Computed values

compound  space group  system  functional  E_f [eV atom⁻¹]  experiment
tetragonal FeErSi  P4/nmm  -  DFT-PBE  -0.65  -
Pm4N2Se3  C2/m  -  r²SCAN+rVV10  -2.07  -
C14 Be2W  -  -  DFT-r2SCAN  -0.32  -
IrPTe  P213  -  DFT-r2SCAN  -0.58  -
monoclinic BaSbO3  C2/c  -  DFT-r2SCAN  -2.20  -
hexagonal molybdenum mononitride  P-6m2  spin-restricted  DFT-r2SCAN  -0.49  MoN (phase not stated): formation enthalpy = -17 kcal/mol
triclinic ordered K2HgI1.5Br2.5  P1  -  r²SCAN+rVV10  -1.27  -
tetragonal InCsTe2  I4/mcm  -  DFT-PBE  -0.73  -
Cs3Si2Cl11  P-42m  -  r²SCAN+rVV10  -1.77  -
hexagonal Sn2Pt3Pd3Si  P-62m  spin-restricted  DFT-r2SCAN  -0.60  -
monoclinic Mn2PO3N  Cm  -  r²SCAN+rVV10  -1.77  -
BaSr2V2O8  R-3m  -  DFT-PBE  -2.88  -
orthorhombic boron oxide  Fdd2  -  DFT-r2SCAN  -2.51  B2O3 (amorphous): formation enthalpy = -297.6 kcal/mol, or -2.581 eV/atom (298 K, glass)
orthorhombic CoVHf  Cmcm  -  DFT-r2SCAN  -0.23  -
cubic AuRa2Sb  Fm-3m  -  DFT-r2SCAN  -1.00  -
triclinic Fe2MgF7  P1  -  r²SCAN+U  -2.94  -
antiperovskite SnSr3O  -  -  DFT-HSE06  -1.57  -
orthorhombic RhNi3Zr4  Amm2  -  DFT-r2SCAN  -0.55  -
Lu4Os7Ge6  Im-3m  -  DFT-r2SCAN  -0.46  -
tetragonal In2CuAgSe4  I-4  -  r²SCAN+rVV10  -0.51  -
Mg3ZnO4  Pm-3m  -  DFT-r2SCAN  -2.62  -
monoclinic NiSr2K7  C2/m  -  DFT-r2SCAN  0.04  -
Heusler InAu2Tm  -  -  DFT-PBE  -0.71  -
monoclinic ordered SrZr0.5Ti0.5O3  P21/c  -  DFT-r2SCAN  -3.51  -